(01-15)-oriented Sc8Ti9RhB36 surface in R-3m / PBEsol / γ_surf: 3.36 J/m²
LuIn7Se20 in Cm, (10-1) surface / r2SCAN+rVV10 / γ_surf: 0.15 J/m²
(010)-oriented Mn2CoSn surface in Imm2 / r2SCAN / γ_surf: 1.29 J/m²
AgMg2AlS4 in I-42m, (101) surface / r2SCAN+rVV10 (remark: may be polar) / γ_surf: 1.01 J/m²
Li3FeN2 in Ibam, (010) surface / r2SCAN (remark: may be polar) / γ_surf: 1.42 J/m²
(110)-oriented Ca2MnF6 surface in P4_2/mnm / r2SCAN+U / γ_surf: 0.56 J/m²
(100)-oriented ordered In0.5Al0.5Se surface in I4/mcm / r2SCAN+rVV10 (remark: perhaps lowered by a distortion) / γ_surf: 0.31 J/m²
MgCd4Te5 in I-4, (210) surface / r2SCAN / γ_surf: 0.29 J/m²
(001)-oriented arsenopyrite-type RuSbS surface / r2SCAN+rVV10 / γ_surf: 1.43 J/m²
(100)-oriented YZr3N4 surface in Pm-3m / r2SCAN+rVV10 / γ_surf: 1.63 J/m²
(211)-oriented Sr3Ru4Ge4 surface in I-43m / r2SCAN / γ_surf: 1.28 J/m²
(010)-oriented ScSn7O16 surface in Immm / r2SCAN / γ_surf: 1.09 J/m²
Li11Nb12O36 in P1, (01-4) surface / r2SCAN (remark: perhaps lowered by a distortion) / γ_surf: 0.87 J/m²
ThSbSe in P4/nmm, (110) surface / r2SCAN / γ_surf: 0.64 J/m²
(011)-oriented NaSbBr4 surface in P2/c / r2SCAN+rVV10 / γ_surf: 0.23 J/m²
(10-11)-oriented Cu2PdTe6 surface in P-31m / r2SCAN+rVV10 / γ_surf: 0.51 J/m²
(110)-oriented BaCu9Ge4 surface in I4/mcm / r2SCAN / γ_surf: 1.19 J/m²
BaBiO2(NO3) in Cm, (010) slab / r2SCAN (remark: perhaps lowered by a distortion) / γ_surf: 1.12 J/m²
LuY15Mo16O48 in Cm, (10-1) surface / r2SCAN+U / γ_surf: 1.71 J/m²
(110)-oriented Y2CoGe4 surface in Amm2, no spin / r2SCAN / γ_surf: 1.28 J/m²
(010)-oriented Mg2CdSe3 surface in Cc / r2SCAN / γ_surf: 0.46 J/m²
(0001)-oriented MgZn2-type YTc2 surface / r2SCAN+rVV10 / γ_surf: 2.11 J/m²
HfGa2 in I41/amd, (114) surface / r2SCAN / γ_surf: 1.44 J/m²
Mg3Al2 in P4132, (110) surface / r2SCAN / γ_surf: 0.81 J/m²
(021)-oriented LaBiO4 surface in C2/c / r2SCAN / γ_surf: 0.71 J/m²
(10-15)-oriented HgMoN2 surface in P6_3mc / r2SCAN+rVV10 (remark: perhaps lowered by a distortion) / γ_surf: 1.14 J/m²
Al2GeTe in I-42d, (110) surface / r2SCAN+rVV10 / γ_surf: 0.79 J/m²
LiGeSbTe3 in P3m1, (0001) surface / r2SCAN+rVV10 / γ_surf: 0.40 J/m²
(103)-oriented Cd2SnSiP4 surface in I-4 / r2SCAN+rVV10 (remark: may be polar) / γ_surf: 0.97 J/m²
Ho3TlC in Pm-3m, (100) surface / r2SCAN+rVV10 / γ_surf: 1.46 J/m²
(102)-oriented GeC6P2H18Cl4 surface in P2_1/c / r2SCAN+rVV10 / γ_surf: 0.16 J/m²
(111)-oriented Cu7Au surface in Fm-3m / r2SCAN+rVV10 / γ_surf: 1.71 J/m²